Computed values

crystal & case & method & remark & initial-state Ga 1s binding energy relative to the average for gallium in the defect-free film [eV] & initial-state Ga 1s core-level shift (CLS) from the same atom's binding energy in the pristine structure [eV] \\
\hline
amorphous InGaZnO$_4$ & Ga atom (bonded to 4 O; 2.37 Å from the defect) at interstitial H (charge +1; as a hydroxyl; nearest metals Ga at 2.4 Å, Ga at 2.6 Å, In at 2.7 Å, In at 2.8 Å and In at 2.8 Å) & DFT-r2SCAN & not checked against measurements; a learned potential made the glass; without the cell's charged background, about 0.2 eV higher per unit of positive charge; with the core hole its sign may differ & 0.20 & 0.46 \\